Simulation summary

4H-carborundum, Mg substituting for C (MgC), substitutional site 2a, coordination number 4 with Si ligands, mean bond length at the site 1.89 Å | DD-RSH-CAM | (+3/+4) defect level above the top of the valence band 0.88 eV | (+3/+4) defect level below the bottom of the conduction band 2.45 eV | (+2/+3) defect level above the top of the valence band 1.37 eV | (+2/+3) defect level below the bottom of the conduction band 1.96 eV | (0/+2) defect level above the top of the valence band 1.96 eV | (0/+2) defect level below the bottom of the conduction band 1.38 eV
substitutional Sb on the S site in freestanding 1T-SnS2 monolayer | r2SCAN+rVV10 (remark: the same atoms are lower as another defect; such values missed their lab check) | (+1/+2) defect level above the top of the valence band 0.06 eV | (+1/+2) defect level below the bottom of the conduction band 1.90 eV | vacuum-referenced (+2/+1) charge transition level -7.06 eV | (0/+1) defect level above the top of the valence band 0.85 eV | (0/+1) defect level below the bottom of the conduction band 1.10 eV | vacuum-referenced (+1/0) charge transition level -6.26 eV
α-quartz silicon(IV) oxide (P3221), Re substituting for Si (ReSi), total magnetic moment 4 μB for q = -1 and 3 μB for q = -2, metastable configuration at q = -1 | r2SCAN (remark: this method missed its lab check) | (−2/−1) defect level above the top of the valence band 5.19 eV | (−2/−1) defect level below the bottom of the conduction band 1.42 eV
single interstitial Sn atom in a-SiO2, mean of per-cell minimum-energy sites | PBEsol on r2SCAN geometries (remark: not checked against measurements; a learned potential made the glass) | (+1/+2) defect level above the top of the valence band 2.41 eV | (0/+1) defect level above the top of the valence band 3.07 eV
zinc-blende indium monophosphide (F-43m), Fe substituting for In (FeIn), spin magnetic moments of 5 and 4 μB in charge states 0 and -1, respectively | HISS (remark: this level is far from its measurements; this method missed its lab check) | (−1/0) defect level above the top of the valence band 0.41 eV | (−1/0) defect level below the bottom of the conduction band 1.32 eV [experiment: InP (F-43m): defect level above the valence band 0.7 eV (for Fe, single acceptor (0/-)), defect level below the conduction band 0.58 eV (for Fe, acceptor, most probable value)]
an adatom of Ti on free-standing monolayer WS2 (2H) under 4% biaxial tension | rev-vdW-DF2 (remark: such values missed their lab check) | (+1/+2) defect level above the top of the valence band -0.43 eV | (+1/+2) defect level below the bottom of the conduction band 1.43 eV | vacuum-referenced (+2/+1) charge transition level -6.16 eV | (0/+1) defect level above the top of the valence band -0.22 eV | (0/+1) defect level below the bottom of the conduction band 1.23 eV | vacuum-referenced (+1/0) charge transition level -5.96 eV
CO-for-Te substitution in a suspended 2H-MoTe2 monolayer | rev-vdW-DF2 (remark: such values missed their lab check) | (0/+1) defect level above the top of the valence band -0.17 eV | (0/+1) defect level below the bottom of the conduction band 1.28 eV | vacuum-referenced (+1/0) charge transition level -5.25 eV | (−1/0) defect level above the top of the valence band 0.92 eV | (−1/0) defect level below the bottom of the conduction band 0.19 eV | vacuum-referenced (0/-1) charge transition level -4.16 eV
monoclinic As2Se3 (P21/c), interstitial F | HSE06 (remark: a lower state may be missing; this method missed its lab check) | (−1/+1) defect level above the top of the valence band 0.74 eV | (−1/+1) defect level below the bottom of the conduction band 1.32 eV
GeAsSe (Pnna), C interstitial (C_{i}) | G0W0 from r2SCAN + r2SCAN+rVV10 relaxation energies (remark: a lower state may be missing; not converged with the cell's size; not checked against measurements) | (0/+1) defect level above the top of the valence band 0.98 eV
free-standing InSe monolayer with an Cl adatom | rev-vdW-DF2 (remark: the same atoms are lower as another defect; such values missed their lab check) | (−1/0) defect level above the top of the valence band 1.07 eV | (−1/0) defect level below the bottom of the conduction band 0.39 eV | vacuum-referenced (0/-1) charge transition level -5.09 eV
diamond cubic elemental silicon, substitutional Pd impurity (PdSi), ground-state structure at each charge state q | HSE06 (remark: the spin is unsure) | (0/+1) defect level above the top of the valence band 0.33 eV | pressure coefficient of the (+1/0) charge transition level with respect to the valence band edge -6 meV/GPa | pressure dependence of the (+1/0) level depth below E_C, d(E_C − E_T)/dP -11 meV/GPa [experiment: Si (Fd-3m): defect level above the valence band 0.3 eV (for Pd, donor, substitutional, activation energy)]
zircon-type hafnium(IV) silicate, B substituting for Si (BSi) | r2SCAN with HSE06 band edges + a polaron self-interaction correction (remark: a charge may not be stable; the host's gap may be too narrow; the carriers probably lie mostly on the host's atoms; this method missed its lab check) | (−1/0) defect level above the top of the valence band 1.56 eV | (−1/0) defect level below the bottom of the conduction band 5.69 eV